When CuHg2AlS4 (space group I-4) is calculated with LDA (remark: doubtful: the gap is so narrow that the bands may be inverted), the hole mass (harmonic mean over directions) is 0.168 m_e.
We ran r2SCAN on a Cd substitutional on Fe in full-Heusler Co2FeSi (sublattice concentration 1/8) and found that its density of states within about 0.4 eV of the Fermi level is 0.187 states/eV per atom, its spin polarisation near the Fermi level is 62.09 %, its net spin moment of the cell is 42 μB and its largest spin moment on one atom is 3.085 μB.